When Rb2Ra2S3 in C2/m, #12 is calculated with DFT-PBEsol, the bulk modulus B_0 is 21 GPa.
We ran DFT (r2SCAN) on MnInAl in P4_2/mmc, #131 (remark: not the ground state; doubtful) and found that its bulk modulus B_0 is 65 GPa.